When Sn2BO3Cl in P321 is calculated with DD-r2SCANH, the calculated bandgap energy is 4.4 eV.